Within r2SCAN on r2SCAN+rVV10 geometries, an unsupported 8-cation-layer (011) slab cleaved from ferroelectric o-ZrO2 (Pca21) (polar axis [001], H2O-covered surfaces (3 H2O/38 Å² each)) (remark: the same calculation in r2SCAN+rVV10 missed its lab check; includes the effect of the field from its faces' net charge; the bare film is only metastable) is found to have an energy change from the bare film (per H2O taken up, negative if favorable) of -1.348 eV.

Within r2SCAN+rVV10, an unsupported 6-cation-layer (001) slab cleaved from ferroelectric o-Hf0.5Zr0.5O2 (Pca21) (HF coverage of 1 per 26 Å² on each side, polar axis along [001], Hf and Zr on alternating planes, faces identified by the as-cut polarization) (remark: not checked against measurements; the film left that phase as it relaxed, and what it became depends on the search; rough, as the bare film leaves this phase) is found to have an energy change from the bare film (per HF taken up, negative if favorable) of -2.500 eV.

an isolated HfO2(101) slab of 6 cation layers cleaved from the bulk polar orthorhombic Pmn21 phase (hkl with respect to a = 3.4 Å, b = 5.1 Å, c = 3.8 Å, both surfaces with 2 adsorbed H2O per 26 Å² supercell, surfaces named by the as-cut polarization direction) was studied in r2SCAN on r2SCAN+rVV10 geometries (remark: the same calculation in r2SCAN+rVV10 missed its lab check; the film left that phase as it relaxed, and what it became depends on the search; rough, as the bare film leaves this phase), where its energy change from the bare film (per H2O taken up, negative if favorable) equals -1.315 eV.